First-principles data

* Rb4KH5 in R-3m, -1% biaxial strain in the (0001) plane: DSH calculated smallest direct gap 5.865 eV
* LiSr2CuO4 in P4/mmm, on the lattice of LiSr2AgO4: HSE06 calculated smallest direct gap 2.287 eV
* Ag2MgGeSeTe3 in No. 8: B3PW91 calculated smallest direct gap 1.096 eV
* potassium lanthanum sulfide in No. 166, +3% axial strain along [1-100] at fixed cross-section: HSE06 calculated smallest direct gap 3.859 eV, energy relative to the unstrained cell 6.758 meV/atom, uniaxial stress, positive in tension 2.418 GPa
* ordered Mg0.5Cd0.25Zn0.25O in No. 115, biaxially strained by +3% in the (001) plane, cell otherwise fixed: HSE06 calculated smallest direct gap 2.776 eV
* K3GeSe3 in No. 12: evGW@r²SCAN calculated smallest direct gap 4.149 eV
* HfSn2Se6 in No. 164: DSH calculated smallest direct gap 1.864 eV
* Rb2AsBr5 in No. 107: HSE06 calculated smallest direct gap 3.635 eV